{"formula": "TiCrN", "sg": "P3m1", "xc": "WC", "computed band gap [eV]": 0.00}